HfZn3 (P4/mmm); DFT (r2SCAN) (remark: doubtful); mean Fermi velocity 7.099 10⁵ m/s
Cu2InGa (P4/mmm); hybrid DFT (HSE06) (remark: doubtful); mean Fermi velocity 10.21 10⁵ m/s
MgCuIn (I4mm); r2SCAN+rVV10 (remark: doubtful); mean Fermi velocity 9.980 10⁵ m/s
ScTiNbAu (P4mm); DFT-PBEsol (remark: doubtful); mean Fermi velocity 3.040 10⁵ m/s
WPt2 (I4/mmm); DFT (LDA) (remark: doubtful); mean Fermi velocity 2.391 10⁵ m/s
SrZrPd2 (P4/mmm), -1.5% biaxial strain in the (001) plane, other dimensions held; rSCAN (remark: doubtful); mean Fermi velocity 4.343 10⁵ m/s
Lu2ZrIn (P4/mmm), on the lattice of Sc2ZrIn; HISS (remark: doubtful); mean Fermi velocity 4.944 10⁵ m/s
MgMoAu2 (P4/mmm); TM; mean Fermi velocity 5.521 10⁵ m/s